{"compound": "SnTiZrO6", "space_group": "P4_2nm, tetragonal", "method": "r2SCAN meta-GGA", "ε_∞": 5.07, "ionic permittivity": 34.1, "refractive index n": 2.25, "refractive index anisotropy (Δn)": 0.138, "below-bandgap Fresnel reflectance": 0.148, "electronic polarizability α_e [Å³ per formula unit]": 14.6}
{"compound": "rhombohedral perovskite CsGeCl3", "method": "r2SCAN and r2SCAN+rVV10", "ε_∞": 3.91, "ionic permittivity": 7.10, "refractive index n": 1.98, "refractive index anisotropy (Δn)": 0.049, "below-bandgap Fresnel reflectance": 0.108, "electronic polarizability α_e [Å³ per formula unit]": 18.1}
{"compound": "Cu6Zn3As4S12", "space_group": "R3", "method": "HSE06 hybrid DFT", "ε_∞": 7.75, "refractive index n": 2.78, "refractive index anisotropy (Δn)": 0.033, "below-bandgap Fresnel reflectance": 0.222, "electronic polarizability α_e [Å³ per formula unit]": 78.7}
{"compound": "CsTh2P3O12", "space_group": "C2/c, monoclinic", "method": "r2SCAN meta-GGA", "ε_∞": 3.20, "refractive index n": 1.79, "refractive index anisotropy (Δn)": 0.054, "below-bandgap Fresnel reflectance": 0.080, "electronic polarizability α_e [Å³ per formula unit]": 25.4, "ω_LO,max [1/cm]": 1181}
{"compound": "InScS2", "space_group": "R3m, rhombohedral", "method": "HSE06 hybrid DFT", "ε_∞": 9.15, "refractive index n": 3.03, "refractive index anisotropy (Δn)": 0.109, "below-bandgap Fresnel reflectance": 0.253, "electronic polarizability α_e [Å³ per formula unit]": 15.9}
{"compound": "NbAlSr2O6", "space_group": "Fm-3m, cubic", "method": "HSE06 hybrid DFT", "ε_∞": 4.04, "refractive index n": 2.01, "refractive index anisotropy (Δn)": 0.000, "below-bandgap Fresnel reflectance": 0.113, "electronic polarizability α_e [Å³ per formula unit]": 14.2}
{"compound": "NiGeTaO6", "space_group": "P4_2nm, tetragonal", "method": "r2SCAN+U and HSE06", "ε_∞": 5.75, "ionic permittivity": 12.4, "refractive index n": 2.40, "refractive index anisotropy (Δn)": 0.230, "below-bandgap Fresnel reflectance": 0.169, "electronic polarizability α_e [Å³ per formula unit]": 13.5}
{"compound": "Mg4Se3S", "space_group": "Pm-3m, cubic", "method": "r2SCAN meta-GGA", "ε_∞": 5.53, "ionic permittivity": 14.1, "refractive index n": 2.35, "refractive index anisotropy (Δn)": 0.000, "below-bandgap Fresnel reflectance": 0.163, "electronic polarizability α_e [Å³ per formula unit]": 22.7}